DFT results

DFT-r2SCAN run on orthorhombic B2 S4 Sn1 in Cccm finished: field gradient Vzz (Sn) = 4.03 ×10²¹ V/m², field gradient's asymmetry (Sn) = 0.36, field gradient Vzz (B) = -0.069 ×10²¹ V/m², field gradient's asymmetry (B) = 0.42, quadrupole coupling size (B) = 0.068 MHz, highest NQR line (B) = 0.035 MHz
DFT-r2SCAN run on Ni2CoGe in P4/mmm finished: field gradient Vzz (Ni) = -4.99 ×10²¹ V/m², field gradient's asymmetry (Ni) = 0.40, quadrupole coupling size (Ni) = 19.6 MHz, highest NQR line (Ni) = 10.0 MHz, field gradient Vzz (Co) = 6.05 ×10²¹ V/m², field gradient's asymmetry (Co) = 0.49
DFT-r2SCAN run on monoclinic Ca1 O6 Ra2 U1 in C2/m finished: field gradient Vzz (Ra) = -6.29 ×10²¹ V/m², field gradient's asymmetry (Ra) = 0.65, field gradient Vzz (Ca) = -0.28 ×10²¹ V/m², field gradient's asymmetry (Ca) = 0.86, quadrupole coupling size (Ca) = 0.274 MHz, highest NQR line (Ca) = 0.054 MHz
r2SCAN+U run on Li2FeRh3O8 in R-3m finished: field gradient Vzz (Rh) = 3.79 ×10²¹ V/m², field gradient's asymmetry (Rh) = 0.30
r2SCAN+rVV10 run on triclinic C3H4LiN7O in P-1 finished: field gradient Vzz (Li) = 0.068 ×10²¹ V/m², field gradient's asymmetry (Li) = 0.60, quadrupole coupling size (Li) = 0.066 MHz, highest NQR line (Li) = 0.035 MHz, field gradient Vzz (O) = -10.8 ×10²¹ V/m², field gradient's asymmetry (O) = 0.96
DFT-r2SCAN run on Sc3Zr in Imm2 finished: field gradient Vzz (Zr) = 4.57 ×10²¹ V/m², field gradient's asymmetry (Zr) = 0.36, quadrupole coupling size (Zr) = 19.5 MHz, highest NQR line (Zr) = 5.69 MHz
DFT-r2SCAN run on monoclinic Rh1 Ta5 in C2/m finished: field gradient Vzz (Rh) = 9.06 ×10²¹ V/m², field gradient's asymmetry (Rh) = 0.21
DFT-r2SCAN run on tetragonal Au1 Ge3 Pt4 Sr2 in P-4m2 finished: field gradient Vzz (Sr) = 1.43 ×10²¹ V/m², field gradient's asymmetry (Sr) = 0.08, quadrupole coupling size (Sr) = 10.5 MHz, highest NQR line (Sr) = 1.75 MHz
r2SCAN+U+rVV10 run on monoclinic Ag2 Cl6 Mn1 Na2 in C2/m finished: field gradient Vzz (Na) = 0.31 ×10²¹ V/m², field gradient's asymmetry (Na) = 0.32, quadrupole coupling size (Na) = 0.777 MHz, highest NQR line (Na) = 0.395 MHz, field gradient Vzz (Ag) = -2.50 ×10²¹ V/m², field gradient's asymmetry (Ag) = 0.36
r2SCAN+U run on triclinic F6 K3 Ti1 in P-1 finished: field gradient Vzz (Ti) = 7.80 ×10²¹ V/m², field gradient's asymmetry (Ti) = 0.22, quadrupole coupling size (Ti) = 46.6 MHz, highest NQR line (Ti) = 9.93 MHz
DFT-r2SCAN run on CsK2In3F12 in R-3m finished: field gradient Vzz (Cs) = 6.92 ×10²¹ V/m², field gradient's asymmetry (Cs) = 0.00, quadrupole coupling size (Cs) = 0.574 MHz, highest NQR line (Cs) = 0.123 MHz, field gradient Vzz (K) = -1.17 ×10²¹ V/m², field gradient's asymmetry (K) = 0.00
DFT-r2SCAN run on hexagonal Ag3 Au2 Sc3 in P-62m finished: field gradient Vzz (Sc) = 2.87 ×10²¹ V/m², field gradient's asymmetry (Sc) = 0.45, quadrupole coupling size (Sc) = 15.3 MHz, highest NQR line (Sc) = 3.21 MHz, field gradient Vzz (Ag) = 11.8 ×10²¹ V/m², field gradient's asymmetry (Ag) = 0.05
r2SCAN+rVV10 run on monoclinic Ba8 O2 Pd1 in C2/m finished: field gradient Vzz (O) = -0.75 ×10²¹ V/m², field gradient's asymmetry (O) = 0.37, quadrupole coupling size (O) = 0.463 MHz, highest NQR line (O) = 0.136 MHz
r2SCAN+rVV10 run on monoclinic Cs1 O1 Pa1 Se2 in P21/m finished: field gradient Vzz (Cs) = -4.39 ×10²¹ V/m², field gradient's asymmetry (Cs) = 0.85, quadrupole coupling size (Cs) = 0.364 MHz, highest NQR line (Cs) = 0.072 MHz, field gradient Vzz (Pa) = 11.8 ×10²¹ V/m², field gradient's asymmetry (Pa) = 0.84
DFT-r2SCAN run on monoclinic Ni1 Pt2 in C2/m finished: field gradient Vzz (Ni) = 1.40 ×10²¹ V/m², field gradient's asymmetry (Ni) = 0.21, quadrupole coupling size (Ni) = 5.47 MHz, highest NQR line (Ni) = 2.76 MHz
DFT-r2SCAN run on tetragonal Ba1 Ge2 Zn2 in I4/mmm finished: field gradient Vzz (Ba) = 5.10 ×10²¹ V/m², field gradient's asymmetry (Ba) = 0.00, quadrupole coupling size (Ba) = 29.1 MHz, highest NQR line (Ba) = 14.6 MHz, field gradient Vzz (Zn) = -1.81 ×10²¹ V/m², field gradient's asymmetry (Zn) = 0.00
DFT-r2SCAN run on monoclinic In2 La1 Ni4 Y2 in C2/m finished: field gradient Vzz (La) = -3.12 ×10²¹ V/m², field gradient's asymmetry (La) = 0.49, quadrupole coupling size (La) = 15.5 MHz, highest NQR line (La) = 3.25 MHz, field gradient Vzz (Y) = 3.54 ×10²¹ V/m², field gradient's asymmetry (Y) = 0.41
r2SCAN+rVV10 run on KZnAsSe3 in P21/m finished: field gradient Vzz (K) = -0.89 ×10²¹ V/m², field gradient's asymmetry (K) = 0.01, quadrupole coupling size (K) = 1.29 MHz, highest NQR line (K) = 0.646 MHz, field gradient Vzz (Zn) = 1.17 ×10²¹ V/m², field gradient's asymmetry (Zn) = 0.59
DFT-r2SCAN run on triclinic Mg4 N4 Zr1 in P-1 finished: field gradient Vzz (Zr) = -13.3 ×10²¹ V/m², field gradient's asymmetry (Zr) = 0.53, quadrupole coupling size (Zr) = 56.6 MHz, highest NQR line (Zr) = 16.2 MHz
DFT-r2SCAN run on monoclinic B2 H4 O6 Sr1 in C2/c finished: field gradient Vzz (Sr) = -4.86 ×10²¹ V/m², field gradient's asymmetry (Sr) = 0.92, quadrupole coupling size (Sr) = 35.8 MHz, highest NQR line (Sr) = 5.54 MHz, field gradient Vzz (B) = -0.38 ×10²¹ V/m², field gradient's asymmetry (B) = 0.90
DFT-r2SCAN run on tetragonal Bi1 Cd2 Na1 O4 in I-4m2 finished: field gradient Vzz (Na) = 0.52 ×10²¹ V/m², field gradient's asymmetry (Na) = 0.00, quadrupole coupling size (Na) = 1.30 MHz, highest NQR line (Na) = 0.652 MHz, field gradient Vzz (Bi) = -15.8 ×10²¹ V/m², field gradient's asymmetry (Bi) = 0.00
DFT-r2SCAN run on tetragonal La1 O1 Sc1 Y2 in P4/mmm finished: field gradient Vzz (La) = -11.1 ×10²¹ V/m², field gradient's asymmetry (La) = 0.18, quadrupole coupling size (La) = 55.5 MHz, highest NQR line (La) = 11.9 MHz, field gradient Vzz (Y) = -7.54 ×10²¹ V/m², field gradient's asymmetry (Y) = 0.03
DFT-r2SCAN run on tetragonal Au4 Ga1 Sb2 Sn1 in I4/mmm finished: field gradient Vzz (Ga) = -1.70 ×10²¹ V/m², field gradient's asymmetry (Ga) = 0.00, quadrupole coupling size (Ga) = 7.03 MHz, highest NQR line (Ga) = 3.52 MHz, field gradient Vzz (Sn) = 17.2 ×10²¹ V/m², field gradient's asymmetry (Sn) = 0.00
r2SCAN+U+rVV10 run on monoclinic Cl6 In1 Mg1 V1 in C2 finished: field gradient Vzz (Mg) = 0.20 ×10²¹ V/m², field gradient's asymmetry (Mg) = 0.51, quadrupole coupling size (Mg) = 0.986 MHz, highest NQR line (Mg) = 0.283 MHz, field gradient Vzz (In) = -2.13 ×10²¹ V/m², field gradient's asymmetry (In) = 0.28
r2SCAN+rVV10 run on triclinic C13H13NO2 in P-1 finished: field gradient Vzz (N) = -9.16 ×10²¹ V/m², field gradient's asymmetry (N) = 0.15, quadrupole coupling size (N) = 4.53 MHz, highest NQR line (N) = 3.56 MHz
DFT-r2SCAN run on BaSrV4N8 in P-31m finished: field gradient Vzz (Ba) = -1.97 ×10²¹ V/m², field gradient's asymmetry (Ba) = 0.00, quadrupole coupling size (Ba) = 11.2 MHz, highest NQR line (Ba) = 5.61 MHz, field gradient Vzz (Sr) = -4.38 ×10²¹ V/m², field gradient's asymmetry (Sr) = 0.00
DFT-r2SCAN run on rhombohedral Co1 Rh2 Sc4 in R-3m finished: field gradient Vzz (Co) = 0.43 ×10²¹ V/m², field gradient's asymmetry (Co) = 0.44, quadrupole coupling size (Co) = 4.32 MHz, highest NQR line (Co) = 0.907 MHz
DFT-r2SCAN run on triclinic Ag1 F9 Te2 in P-1 finished: field gradient Vzz (Ag) = 2.44 ×10²¹ V/m², field gradient's asymmetry (Ag) = 0.76
DFT-r2SCAN run on tetragonal Mg1 Rh4 Sn3 Y2 in P-4m2 finished: field gradient Vzz (Y) = 3.42 ×10²¹ V/m², field gradient's asymmetry (Y) = 0.12, field gradient Vzz (Mg) = -0.32 ×10²¹ V/m², field gradient's asymmetry (Mg) = 0.00, quadrupole coupling size (Mg) = 1.52 MHz, highest NQR line (Mg) = 0.456 MHz
r2SCAN+U run on cubic Ag4 Cu3 F12 Rb1 in Im-3 finished: field gradient Vzz (Rb) = 0.00 ×10²¹ V/m², field gradient Vzz (Ag) = 2.80 ×10²¹ V/m², field gradient's asymmetry (Ag) = 0.00, field gradient Vzz (Cu) = -12.7 ×10²¹ V/m², field gradient's asymmetry (Cu) = 0.06, quadrupole coupling size (Cu) = 67.8 MHz
DFT-r2SCAN run on AgCuCdSiSe4 in I-4 finished: field gradient Vzz (Ag) = -0.46 ×10²¹ V/m², field gradient's asymmetry (Ag) = 0.00, field gradient Vzz (Cu) = -1.70 ×10²¹ V/m², field gradient's asymmetry (Cu) = 0.00, quadrupole coupling size (Cu) = 9.04 MHz, highest NQR line (Cu) = 4.52 MHz
DFT-r2SCAN run on SrPd6As2 in P4/mmm finished: field gradient Vzz (Sr) = -3.70 ×10²¹ V/m², field gradient's asymmetry (Sr) = 0.00, quadrupole coupling size (Sr) = 27.3 MHz, highest NQR line (Sr) = 4.55 MHz, field gradient Vzz (As) = 13.2 ×10²¹ V/m², field gradient's asymmetry (As) = 0.00